- BaMgCuAs2 in I-4m2: MACE-MPA-0 (machine-learned potential) (remark: without LO-TO splitting) top optical phonon 255 cm-1
- CuNi2TeO6 in R3, neutral Ni vacancy (site 2 of 2), 40-atom cell: DFT-r2SCAN (remark: doubtful) density of states within about 0.4 eV of the Fermi level 0.257 states/eV per atom, spin polarisation near the Fermi level -92.26 %, net spin moment of the cell 4 μB, largest spin moment on one atom 1.660 μB
- (10-11) β-O3Pu2 surface, film 8.5 angstroms in thickness: DFT-r2SCAN (remark: doubtful: it includes the strain energy of another functional's geometry) surface energy 1.06 J/m2
- monoclinic Mo2Nb2TaW4 in C2/m: PET-OMat-S (machine-learned potential) volume 16.7 Å³/atom
- trigonal Al2Br3P3Si2 in P31m, atomically thin sheet, 2-layer: mTASK (remark: doubtful) ionization energy 6.52 eV
- monoclinic Se3V2 in Cm: DFT-r2SCAN theoretical widest gap near the Fermi level 0.217 eV, theoretical gap between filled and empty levels 0.217 eV
- rhombohedral Li5NaO6 in R32: MACE-MPA-0+D3(BJ) (machine-learned potential) energy of formation -1.48 eV/atom
- Hf2S3Se in Pm, neutral S interstitial, 24-atom cell: PBE0 theoretical widest gap near the Fermi level 2.234 eV, theoretical gap between filled and empty levels 2.234 eV
- LaRhSi in P213: r2SCAN+D3(BJ)+SOC volume 21.4 Å³/atom
- (101) tetragonal AgVZr surface in P4/nmm, film 11.8 angstroms in thickness: MS-B86bl work function 3.76 eV
- tetragonal Rh4Si2Y in P42/mnm, Ga replacing Si (Ga_Si), site fraction 1/8: DFT-r2SCAN lattice constant a 7.597 Å, lattice constant c 3.754 Å, mean distance from the doped site to its 6 nearest neighbours 2.499 Å, change in volume per atom 0.639 %
- A15 AlMo3 in Pm-3n, Sn replacing Al (Sn_Al), site fraction 1/8: DFT (LDA) (remark: doubtful: it includes the strain energy of another functional's geometry) substitution energy 1.40 eV
- rhombohedral HfN4TiV2 in R3m: DFT-PBEsol theoretical band gap 0.00 eV
- La2Ni2Sn in P4/mbm: DFT (LDA) density of states within about 0.4 eV of the Fermi level 0.741 states/eV per atom
- tetragonal Al4Co2Cu in I4/mmm: DFT-PBEsol volume 13.3 Å³/atom
- Ag2CdP2S6 in C2/c: MACE-MPA-0+D3(BJ) (machine-learned potential) volume 21.3 Å³/atom
- tetragonal Cl2CsF2K in I4mm, neutral Cs vacancy defect (v_Cs), 30-atom supercell: DFT-PBEsol net spin moment of the cell 1 μB, largest spin moment on one atom 0.071 μB
- triclinic Pd3Te10Zr2 in P-1, neutral Te vacancy defect (v_Te) (site 1 of 5), 30-atom supercell: rVV10 (remark: doubtful: the average over energy may be far from the value at the Fermi level itself, and can even change the other way) density of states within about 0.4 eV of the Fermi level 0.492 states/eV per atom
- Ba2Ca2SbBiS in I4mm: rev-vdW-DF2 (remark: doubtful) hole mass (harmonic mean over directions) 0.186 m_e
- Mg2Sc3GaO8 in Cm, N substituting for O (site 5 of 8), 1 in 16: DFT-r2SCAN net spin moment of the cell 1 μB, largest spin moment on one atom 0.692 μB
- (001) cubic EuGePt surface in P213, film 6.5 angstroms in thickness: DFT-PBEsol density of states within about 0.2 eV of the Fermi level 2.511 states/eV per atom, spin polarisation near the Fermi level 77.65 %, largest spin moment on one atom 6.784 μB
- V4CuAgGa2 in Pm: DFT (LDA) (remark: doubtful: it includes the strain energy of another functional's geometry) energy of mixing from V2CuGa and V2AgGa in the P21/m structure 12.09 meV/atom
- Ti4Co3Pd in R-3m, (11-20) surface, 6.3 Å film: DFT-r2SCAN (remark: doubtful) surface energy 1.98 J/m2
- (001) tetragonal Li2O surface in P42/mnm, film 12.2 angstroms in thickness: DFT-HSE06 electron affinity 1.36 eV